Calculated properties

Ge<sub>5</sub>S<sub>2</sub>SeTe<sub>2</sub> (#12) was studied in WC, where its calculated band gap equals 0.2 eV.
Within HSE12s+SOC, ScPd5Sb (P4/mmm) (on the lattice of ScPd5As) is found to have a calculated band gap of 0.0 eV.
Within HSEsol+SOC, HfSiO4 (I41/a) (on the lattice of HfGeO4) is found to have a calculated band gap of 6.3 eV. When unstrained HfSiO4 (amorphous) is measured, the band gap is 6.0 eV.
Within vdW-DF-cx, NbNi<sub>2</sub>In (#123) is found to have a calculated band gap of 0.0 eV.